vdW-DF-cx gives ordered In0.5Ga0.5At3 in No. 5 (remark: doubtful) a mean electron mass of 0.12 m_e. r2SCAN gives barium azide in No. 70 a mean electron mass of 0.84 m_e. PBEsol predicts that CaMgTi2O6 in No. 146 has a mean electron mass of 3.45 m_e. BLYP predicts that ordered Mg0.5Hg0.5F2 in No. 123 has a mean electron mass of 0.43 m_e.